the study of a defect (r2SCAN+rVV10, against HSE06's band edges) predicts that $\mathrm{H_{i}}$ in Ca$_3$Al$_2$P$_4$ [No. 15] has a ΔH$_f$ of the defect at E$_F$ = E$_{VBM}$ + E$_g$/2 in its most favorable growth limit of 1.21 eV.
the study of a defect (r2SCAN, against HSE06's band edges, with one trapped carrier's self-interaction removed) predicts that $\mathrm{Pt_{Ni}}$ in Mg$_2$Ni$_3$O$_8$ [No. 12] has a ΔH$_f$ of the defect at E$_F$ = E$_{VBM}$ + E$_g$/2 in its most favorable growth limit of 0.35 eV.
the study of a defect (r2SCAN, against HSE06's band edges) predicts that an interstitial H atom ($\mathrm{H_{i}}$) in Hg$_{2}$Ge$_{2}$AsP$_{3}$ [C2] has a ΔH$_f$ of the defect at E$_F$ = E$_{VBM}$ + E$_g$/2 in its most favorable growth limit of 0.96 eV.
the study of a defect (r2SCAN, against HSE06's band edges) predicts that interstitial Mg in Cu2In2TeS3 [C2] has a ΔH$_f$ of the defect at E$_F$ = E$_{VBM}$ + E$_g$/2 in its most favorable growth limit of 2.17 eV and an interstitial formation energy at mid-gap (elemental reference) of -0.13 eV.
the study of a defect (r2SCAN+rVV10, against HSE06's band edges) gives $\mathrm{Pd_{Sb}}$ in BiSb$_7$Te$_{12}$ [No. 12] a ΔH$_f$ of the defect at E$_F$ = E$_{VBM}$ + E$_g$/2 in its most favorable growth limit of 0.80 eV.
the study of a defect (r2SCAN+rVV10, against HSE06's band edges) predicts that $\mathrm{W_{Cu}}$ in ordered CuGaTe$_{1.5}$S$_{0.5}$ [No. 5] has a ΔH$_f$ of the defect at E$_F$ = E$_{VBM}$ + E$_g$/2 in its most favorable growth limit of 4.40 eV.
the study of a defect (r2SCAN, against HSE06's band edges) gives $\mathrm{Fe_{i}}$ in pyrochlore-type Sc$_2$Si$_2$O$_7$ a ΔH$_f$ of the defect at E$_F$ = E$_{VBM}$ + E$_g$/2 in its most favorable growth limit of 4.57 eV and an interstitial formation energy at mid-gap (elemental reference) of 4.57 eV.
the study of a defect (r2SCAN, against HSE06's band edges) gives $\mathrm{N_{i}}$ in ordered CdGe$_{0.5}$Si$_{0.5}$P$_2$ [No. 82] a ΔH$_f$ of the defect at E$_F$ = E$_{VBM}$ + E$_g$/2 in its most favorable growth limit of 3.02 eV and an interstitial formation energy at mid-gap (elemental reference) of 1.19 eV.
the study of a defect (r2SCAN, against HSE06's band edges) gives Al on Zn's site in Zn2TeS [I-42d] a ΔH$_f$ of the defect at E$_F$ = E$_{VBM}$ + E$_g$/2 in its most favorable growth limit of 0.25 eV.
the study of a defect (r2SCAN, against HSE06's band edges) predicts that $\mathrm{Zn_{Ga}}$ in ZnGaAsS [No. 160] has a ΔH$_f$ of the defect at E$_F$ = E$_{VBM}$ + E$_g$/2 in its most favorable growth limit of -0.13 eV.
the study of a defect (r2SCAN+rVV10, against HSE06's band edges, with one trapped carrier's self-interaction removed) predicts that Ag on Mg's site in Mg2TeSe [R3m] has a ΔH$_f$ of the defect at E$_F$ = E$_{VBM}$ + E$_g$/2 in its most favorable growth limit of 0.66 eV.
the study of a defect (r2SCAN, against HSE06's band edges) predicts that $\mathrm{Pd_{i}}$ in Y$_3$BiO$_6$ [No. 148] has a ΔH$_f$ of the defect at E$_F$ = E$_{VBM}$ + E$_g$/2 in its most favorable growth limit of 2.46 eV and an interstitial formation energy at mid-gap (elemental reference) of 2.46 eV.